DFT results

1. carbon at the Σ5 (310)[001] symmetric tilt grain boundary in bcc molybdenum, lowest-energy interstitial site, one solute atom per 0.78 nm²: r2SCAN meta-GGA (remark: this method missed its lab check) energy of the segregated solute minus that of the solute on an interstitial site in bulk Mo -2.31 eV